DFT results

r2SCAN gives Sc₂Pd₂Al (Immm) a ΔHf of -0.9 eV/atom.
r2SCAN predicts that CaAmO(BO3) (Pnma) has a ΔHf of -3.1 eV/atom.
r2SCAN predicts that MnPd₅Zn₆ (Immm) has a ΔHf of -0.5 eV/atom.
r2SCAN gives SrRhPdGa₂ (I4̄m2) a ΔHf of -0.8 eV/atom.
r2SCAN+rVV10 predicts that Na₂BiInBr₆ (R3) has a ΔHf of -1.2 eV/atom.
r2SCAN gives Y3Ga2Sn3 (Cmcm) a ΔHf of -0.7 eV/atom.
r2SCAN predicts that Nb2MoIr (P4/mmm) has a ΔHf of -0.3 eV/atom.
r2SCAN predicts that Ba₆Rh₅O₁₆ (Cmce) has a ΔHf of -2.0 eV/atom.
r2SCAN predicts that Gd₂CI (P6₃/mmc) has a ΔHf of -0.9 eV/atom.
r2SCAN predicts that Ba₈PtAu₂In (P2/m) has a ΔHf of -0.5 eV/atom.
r2SCAN+rVV10 gives InGaSe3 (P61) a ΔHf of -0.7 eV/atom.
r2SCAN+rVV10 gives CsSmTiS₄ (P2₁/m) a ΔHf of -1.9 eV/atom.
r2SCAN predicts that Y₂Ir₃PdSi₄ (P4̄m2) has a ΔHf of -1.1 eV/atom.
r2SCAN gives HfAgB (P3̄m1) a ΔHf of -0.5 eV/atom.
r2SCAN gives Sr₂PdAuAs₂ (P6̄m2) a ΔHf of -1.1 eV/atom.
r2SCAN predicts that Pt₅Ge₂ (C2/c) has a ΔHf of -0.3 eV/atom.
r2SCAN predicts that Ca₂OsN₄ (P2₁) has a ΔHf of -0.6 eV/atom.
r2SCAN predicts that Ti₂MoRu (P4/mmm) has a ΔHf of -0.4 eV/atom.
r2SCAN predicts that Fe₆GaGe (P6̄m2) has a ΔHf of -0.1 eV/atom.
r2SCAN+U+rVV10 gives C₅H₁₁MnNO₆ (Cc) a ΔHf of -0.8 eV/atom.
r2SCAN gives Ac₂CuUS₆ (C2/m) a ΔHf of -1.8 eV/atom.
r2SCAN predicts that HfTi₂Si (Cmcm) has a ΔHf of -0.5 eV/atom.
r2SCAN+rVV10 predicts that C₁₉H₁₄N₂ (P1̄) has a ΔHf of 0.0 eV/atom.
r2SCAN predicts that Sr₂Ru₂P₂N (C2/m) has a ΔHf of -0.9 eV/atom.
r2SCAN gives Cs₂PtC₂ (P3̄m1) a ΔHf of -0.2 eV/atom.
r2SCAN+U gives SrLa2Co3O9 (P-1) a ΔHf of -2.3 eV/atom.
r2SCAN gives Cs4B2O5 (Cm) a ΔHf of -2.2 eV/atom.
r2SCAN gives LaMnRhSi₂ (I4̄m2) a ΔHf of -0.9 eV/atom.
r2SCAN predicts that Pd₇Sn (Fm3̄m) has a ΔHf of -0.3 eV/atom.
r2SCAN+U+rVV10 predicts that K6NiCl8 (Fm-3m) has a ΔHf of -2.0 eV/atom.
r2SCAN+rVV10 gives Na4ErY3Se8 (R-3m) a ΔHf of -2.0 eV/atom.
r2SCAN+rVV10 predicts that NaCaRuCl6 (P-31c) has a ΔHf of -1.7 eV/atom.